DFT results

Task: estimate the HSE06 hybrid DFT result for Hg₃Zn₂S₅ [Cm] (at the lattice parameters of Hg₃Zn₂Se₅).
Answer: mean nearest-neighbor separation 2.517 Å and mean distance d_avg of the 4 nearest atoms from the S site 2.594 Å

Task: estimate the HSE06 hybrid DFT result for Cd₃MgO₄ [Cmmm].
Answer: calculated lowest direct bandgap 1.293 eV

Q: What does r2SCAN meta-GGA give for Au₂SnS₂Se [Cmc2₁]?
A: The bulk modulus is 16 GPa.

Task: estimate the HSE06+D3 result for SO2 [Aea2] (at 2 GPa).
Answer: largest S–ligand distance in the first coordination shell 1.423 Å and relative volume variation -15.58 %

Q: What does SevenNet-0 (machine-learned potential) give for Ti₃Ir₂NiIn₂Si [Ama2]?
A: The formation enthalpy is -0.59 eV per atom.

Task: estimate the DFT-LDA result for Cr₃C₂ (chrome carbide) [P4/mbm].
Answer: electronic DOS in a window of about ±0.2 eV centered on the Fermi energy 0.940 states/eV per atom

Task: estimate the r2SCAN meta-GGA result for Pb₂Hg₂ZnTe₅ [I4̄m2] (at the lattice parameters of Cd₂Hg₂ZnTe₅) (remark: doubtful).
Answer: harmonic mean of the directional hole effective masses 1.335 m_0

Task: estimate the DFT (PBEsol) result for Cu₆Sn [R3̄m] (under biaxial strain of +0.75% in the (101̄0) plane).
Answer: electronic DOS in a window of about ±0.2 eV centered on the Fermi energy 0.297 states/eV per atom, ΔE vs. the undeformed cell 0.572 meV atom⁻¹ and mean in-plane stress (negative in compression) 0.643 GPa